DFT results

| Crystal | Case | Functional | Remark | Ionization energy [eV] |
|---|---|---|---|---|
| germanium selenide | freestanding sheet, biaxial in-plane strain ε = +1.5% | HSE06@PBE | - | 5.02 |
| tungsten molybdenum selenide WMoSe4 | freestanding sheet, biaxial in-plane strain ε = +1% | HSE06 hybrid DFT | - | 5.64 |
| SrO | sheet | HSE06@PBE | - | 4.54 |
| indium gallium sulfide In3GaS4 | freestanding sheet, biaxial in-plane strain ε = +1% | PBE+D3 | doubtful | 6.31 |
| CaH2O2 | freestanding sheet, biaxial in-plane strain ε = +3% | HSE06@PBE | - | 6.38 |
| hafnium tin sulfide HfSnS4 | freestanding sheet | BLYP | - | 6.28 |
| GaSBr | freestanding sheet | PBEsol+SOC | - | 6.30 |
| TiSeTe | sheet, on the lattice of ZrSeTe | DFT (PBE) | - | 4.97 |
| CPH6F | freestanding sheet | DFT (PBEsol) | doubtful | 6.76 |
| molybdenum disulfide | freestanding sheet | DFT-LDA | - | 6.10 |
| SnGeBi4Te8 | freestanding sheet, +0.75% in-plane uniaxial strain perpendicular to the shortest lattice vector | rev-vdW-DF2 | - | 5.07 |
| Pb2SSe | sheet, on the lattice of Sn2SSe | DFT (PBEsol) | doubtful: the k-points may have missed a band edge, or a crossing of bands | 4.21 |